MACE-MPA-0 (machine-learned potential) run on ordered NiSi₀.₅Ge₀.₅ (Fm3̄m), under 8 GPa finished: lowest optical phonon at the zone centre (negative if imaginary) = 118.9 cm⁻¹
GGA-PBEsol run on AlGaK₂S₄ (C2), cell parameters taken from Rb₂AlGaS₄ finished: mean distance to the nearest neighbour = 2.501 Å, mean distance from the K site to its 12 nearest neighbours = 3.769 Å
GGA-PBEsol run on Cu₂MnO₆Te (R3) finished: lattice constant a = 5.169 Å, lattice constant c = 13.35 Å, density = 6.540 g/cm³, mean distance to the nearest neighbour = 1.950 Å
PET-OMat-S (machine-learned potential) run on Co₈Ti (I4/mmm) finished: formation energy = -0.1 eV per atom
WC run on Al₂MgP₂ (P6₃/mmc) finished: theoretical band gap = 0.0 eV
GGA-PBEsol run on vacancy-ordered double perovskite Rb2SeBr6 (Fm-3m), +2.4% uniaxial strain along [111], other dimensions held (remark: doubtful) finished: electron effective mass = 0.35 electron masses
r²SCAN run on CoPdAu2Sn4 (C2/m), -1.6% biaxial strain in the (100) plane finished: lattice constant a = 13.04 Å, lattice constant b = 4.093 Å, lattice constant c = 7.121 Å, density = 10.76 g/cm³, mean distance to the nearest neighbour = 2.642 Å, shortest distance from Au to its first shell of neighbours = 2.718 Å
r²SCAN run on NaTaO2 (P63/mmc) finished: hole mass (harmonic mean over directions) = 0.661 m_e
DFT-LDA run on C18H4F4N4S4 (P-1) (remark: doubtful) finished: electron effective mass = 2.83 electron masses
r²SCAN+D3(BJ) run on S₆TiVZr (Cm) finished: volume = 20 Å³ per atom
DD-r²SCANH run on HfO₈TiZr₂ (C2) finished: theoretical band gap = 5.4 eV
GFN1-xTB (tight binding) run on B20 cobalt monosilicide (P2₁3), under biaxial strain of +3% in the (110) plane, other dimensions fixed finished: energy relative to the unstrained cell = 25.22 meV/atom, mean in-plane stress, positive in tension = 10.64 GPa